According to HISS, S on O's site next to interstitial H in monoclinic HfO2 (P21/c) (on the O site with 3 Hf neighbours at a mean 2.08 Å, net spin 1 μB at charge +2 and 0 μB at charge +1) (remark: it has rearranged away from the named sites; one charge is never the lowest (negative U); the host also self-traps holes; such values missed their lab check) has an E$_{em}$ for hole capture at q = +1 (vertical, if radiative) of 0.62 eV and a vertical excitation energy from the VBM to the defect level, initial charge state +2 of 3.42 eV.
According to PBEsol, the band of the O-H stretch of OH bonded to Hf (the 3rd highest in wavenumber of 3 such; one mode per cell) at the reacting site after the step O-HfCl(OH)2* + H2O → O-Hf(OH)3* + HCl (earlier: HfCl4 binds at O-H and loses Cl as HCl, then H2O replaces the grafted group's Cl with OH, releasing HCl (twice)) on low-cristobalite SiO$_{2}$(101) (single-silanol coverage: 4.9 nm⁻²) (1.6 nm² cell) (remark: not checked against measurements; the product may have lower forms; rough, from few k-points) has an IR intensity per cell summed over both in-plane directions of 44 km/mol.